As2CuLa in R-3m, constrained to the LaIrAs2 lattice; HSE; electronic density of states near the Fermi level (within about 0.2 eV) 0.714 states/eV per atom; Fermi velocity averaged over the Fermi surface 5.475 10⁵ m/s
Ni3Ga in I4/mmm; r²SCAN; electronic density of states near the Fermi level (within about 0.2 eV) 1.322 states/eV per atom; Fermi velocity averaged over the Fermi surface 1.818 10⁵ m/s; direction-averaged Drude plasma frequency 4.461 eV; bare in-plane plasma frequency ω_p,ab 3.884 eV; ħω_p,c 5.435 eV; bulk resistivity × MFP, directional mean 8.393 10⁻¹⁶ Ω m²
CuLaZn2 in R3m, constrained to the LaPtZn2 lattice; vdW-DF-C09; electronic density of states near the Fermi level (within about 0.2 eV) 0.720 states/eV per atom; Fermi velocity averaged over the Fermi surface 3.654 10⁵ m/s
HfMo2SiC4 in P3m1; HSE; electronic density of states near the Fermi level (within about 0.2 eV) 0.255 states/eV per atom; isotropic shear modulus μ (Hill approximation) 76.84 GPa; E_VRH 205.7 GPa; elastic tensor component C11 356.6 GPa; elastic tensor component C12 222.3 GPa; elastic tensor component C13 113.6 GPa